First-principles data

Within RPBE ΔSCF on r²SCAN+rVV10 geometries, a surface Ru atom (bonded to 6 Al and 4 Ru, and to O and C of the adsorbate; 0.1 Å above the adsorbate-free surface's top heavy atom; one of 2 alike) beside intact adsorbed CoCp(CO)2 on clean RuAl(110) (coverage 1.00 × 10¹⁴ cm⁻²) (remark: its lab check passed, but had no case like this) is found to have a core-level Ru 3d5/2 binding-energy shift (relative to the substrate's own line) of 0.19 eV.